Calculated properties

TaWReS6, Cl atom occupying a S lattice site (next to 1 Re and 2 W) in a sheet, 1 out of 30; HSE06 hybrid DFT; calculated widest gap near the Fermi level 1.355 eV; calculated gap between filled and empty levels 1.355 eV; net spin moment of the cell 1 μB; largest spin moment on one atom 0.639 μB
TaGe (0 0 1) (space group P2_13, #198), film 10.2 angstroms in thickness; r2SCAN meta-GGA; density of states within about 0.2 eV of the Fermi level 0.363 states/eV per atom
Ag6Cu (space group R-3m), (11-20) surface, 7.1 Å film; r2SCAN meta-GGA; density of states within about 0.2 eV of the Fermi level 0.284 states/eV per atom
YMnSiN, thin (100)-oriented layer, film thickness ~7 Å, plane indexed on the ordered lattice, Co replacing the outermost Mn atoms; HISS (remark: doubtful: this k-mesh is coarse for a metal); work function 3.30 eV
Au6Ag5Ge (0 0 1) (space group Immm, #71), film 6.1 angstroms in thickness; r2SCAN meta-GGA; surface energy 1.05 J/m2
Ge2PtS2Te2, neutral Ge vacancy in a sheet, 35-atom cell; GGA-PBEsol (remark: doubtful); net spin moment of the cell 0.476 μB; largest spin moment on one atom 0.022 μB
LaPd2GeSb (space group Cmme, #67), Sn atom occupying a Ge lattice site, 1 out of 6; HSE06 hybrid DFT; substitution energy 0.13 eV
NiGeP3 (0 1 0) (space group Cc, #9), film 21.1 angstroms in thickness; HISS; density of states within about 0.2 eV of the Fermi level 0.210 states/eV per atom